Computed values

orthorhombic AlFeSi$_{2}$ (space group Cmcm) by SevenNet-0 (machine-learned potential) => volume 12.9 Å³ per atom